Computed values

We ran DFT (r2SCAN) on Ni₄PdPt (space group Pmmm) and found that its incompressibility is 211 GPa. We ran DFT (r2SCAN) on dhcp gold and found that its incompressibility is 154 GPa. As measured, Au (Fm-3m) has a bulk modulus of 173.2 GPa (298 K, isothermal). When Ca₂YZn₂ (space group P4/mbm) is calculated with DFT (r2SCAN), the incompressibility is 38 GPa. We ran r²SCAN+U on monoclinic ilvaite CaFe₃Si₂O₈(OH) and found that its incompressibility is 137 GPa.